Formula & Functional & Remark & Thermochemical threshold energy at 0 K [eV] \\
\hline
gas-phase dissociative ionization e⁻ + Co(allyl)(CO) → Co(CO)⁺ + allyl + 2 e⁻ & r2SCAN-D4//ωB97X-D3(BJ) & not checked against measurements & 9.97 \\
the gas-phase dissociative ionization e⁻ + VO(OMe) → VO⁺ + OCH3 + 2 e⁻ & r2SCAN-D4//ωB97X-D3(BJ) & not checked against measurements & 11.27 \\
the gas-phase dissociative electron attachment e⁻ + ZrH → Zr + H⁻ & CCSD(T)//ωB97X-D3(BJ) & not checked against measurements; a ground state's spin is unsure; an atom's spin-orbit lowering may be too small & 1.63 \\
gas-phase dissociative ionization e⁻ + Zr(vinyl)(OMe)3 → Zr(OMe)3 + C2H3⁺ + 2 e⁻ & ωB97M-V//ωB97X-D3(BJ) & not checked against measurements & 11.89 \\
dissociative ionization of gaseous GeBr4 into GeBr3 + Br⁺ + 2 e⁻ by electron impact & B2GP-PLYP-D3(BJ)//ωB97X-D3(BJ) & not checked against measurements & 14.74 \\
gas-phase dissociative ionization e⁻ + HfCl(OMe)2 → Hf(OMe)2⁺ + Cl + 2 e⁻ & ωB97M-V//ωB97X-D3(BJ) & not checked against measurements & 11.33 \\
the gas-phase ion-pair formation e⁻ + Sn(iPr) → Sn⁻ + iPr⁺ + e⁻ & B2GP-PLYP-D3(BJ)//ωB97X-D3(BJ) & not checked against measurements & 8.10 \\
the gas-phase dissociative ionization e⁻ + ZnMe(OCH2CF3) → ZnMe⁺ + OCH2CF3 + 2 e⁻ & B2GP-PLYP-D3(BJ)//ωB97X-D3(BJ) & not checked against measurements & 11.27 \\